Simulation summary

GaAl5As3Sb3 (Pm), neutral As-on-Al antisite (site 3 of 5), 48-atom cell, from the pure elements | vdW-DF3-opt2 (remark: doubtful: it includes the strain energy of another functional's geometry) | defect formation energy: 1.96 eV
Cd3Se2Te (I-4m2), neutral Cd interstitial, 30-atom cell, from the pure elements | r2SCAN+D4 | defect formation energy: 2.27 eV
HfZrCS (P-3m1), neutral Hf vacancy, 32-atom cell, from the pure elements | r2SCAN+SOC (remark: doubtful: it includes the strain energy of another functional's geometry) | defect formation energy: 4.10 eV
Ca2PdNi3As4 (P-4m2), neutral Pd-on-Ca antisite, 30-atom cell, from the pure elements | SevenNet-l3i5 (machine-learned potential) | defect formation energy: 2.91 eV
BaIr2GaSn (P4/nmm), neutral Sn-on-Ir antisite (4-fold site), 30-atom cell, from the pure elements | vdW-DF2 (remark: doubtful: it includes the strain energy of another functional's geometry) | defect formation energy: 2.38 eV
tetragonal Fe2Ni3Pt3 (#98), V_{Fe} (q = 0), 32-atom supercell, referenced to the pure elements | HSE06 hybrid DFT (remark: doubtful: it includes the strain energy of another functional's geometry) | defect formation energy: 1.62 eV
trigonal Br6Cs2MnSr (#164), Br_{i} (q = 0), 30-atom supercell, referenced to the pure elements | r2SCAN meta-GGA | defect formation energy: -0.01 eV
rhombohedral Cd6HgS3Te4 (#160), S_{Te} (q = 0) (site 3 of 4), 42-atom supercell, referenced to the pure elements | r2SCAN meta-GGA | defect formation energy: -0.47 eV
trigonal N3Ti2Zr (#164), H_{i} (q = 0), 48-atom supercell, referenced to the pure elements | DFT (PBEsol) | defect formation energy: 1.72 eV
hexagonal Co7Pd (#187), V_{Co} (q = 0) (site 3 of 3), Co-rich case, periodic cell with 24 atoms | r2SCAN+rVV10 (remark: doubtful: it includes the strain energy of another functional's geometry) | defect formation energy: 1.79 eV
orthorhombic Cr3Mn2V3 (#47), v_{V} (q = 0) (site 2 of 3), 32-atom supercell, referenced to the pure elements | SevenNet-l3i5 (machine-learned potential) | defect formation energy: 2.45 eV
tetragonal AlNi2V (#123), neutral antisite vanadium on the nickel sublattice, 32-atom supercell, referenced to the pure elements | HSE06 hybrid DFT (remark: doubtful: it includes the strain energy of another functional's geometry) | defect formation energy: 0.61 eV
monoclinic Al7Hf3Pd2 (#12), Pd_{Hf} (q = 0) (20-fold site), 36-atom supercell, referenced to the pure elements | DFT (PBEsol) (remark: doubtful: it relaxed to a cell whose proportions differ from the given one's by over 8%) | defect formation energy: 1.92 eV
tetragonal HfN5NbZr3 (#107), Hf_{Zr} (q = 0) (site 2 of 3), 50-atom supercell, referenced to the pure elements | DFT (PBEsol) | defect formation energy: 0.06 eV
monoclinic GeIn2O6Zn (#12), Ge_{In} (q = 0), 40-atom supercell, referenced to the pure elements | r2SCAN meta-GGA | defect formation energy: 1.93 eV
trigonal La3LuO9Y2 (#156), V_{Y} (q = 0) (site 2 of 2), 45-atom supercell, referenced to the pure elements | r2SCAN meta-GGA | defect formation energy: 13.33 eV
tetragonal MnNi4P3Y2 (#115), N_{i} (q = 0), 40-atom supercell, referenced to the pure elements | HSE06 hybrid DFT (remark: doubtful: it includes the strain energy of another functional's geometry) | defect formation energy: 0.66 eV
tetragonal La2MgOY (#123), Mg_{La} (q = 0), 30-atom supercell, referenced to the pure elements | r2SCAN meta-GGA | defect formation energy: 1.11 eV
NbSn5 (Pmma), neutral O interstitial, 24-atom cell, Sn-rich | HSE06 hybrid DFT (remark: doubtful: it includes the strain energy of another functional's geometry) | defect formation energy: -1.59 eV
tetragonal MoTa (#99), N_{i} (q = 0), Ta-rich case, periodic cell with 24 atoms | HSE06 hybrid DFT (remark: doubtful: it includes the strain energy of another functional's geometry) | defect formation energy: -2.27 eV
tetragonal CaCr2O8Sr (#119), V_{Cr} (q = 0) (site 1 of 2), 36-atom supercell, referenced to the pure elements | optPBE-vdW (remark: doubtful: it includes the strain energy of another functional's geometry) | defect formation energy: 14.94 eV
monoclinic Hf5N6Sc (#12), V_{N} (q = 0) (site 1 of 2), 36-atom supercell, referenced to the pure elements | PET-OMat-S (machine-learned potential) | defect formation energy: 3.60 eV
orthorhombic Au13Cu3 (#38), V_{Au} (q = 0) (site 6 of 7), Cu-rich case, periodic cell with 32 atoms | HSE06 hybrid DFT (remark: doubtful: it includes the strain energy of another functional's geometry) | defect formation energy: 0.62 eV
triclinic Al2As5Ga4P (#1), H_{i} (q = 0), 24-atom supercell, referenced to the pure elements | PET-OMat-S (machine-learned potential) | defect formation energy: 1.20 eV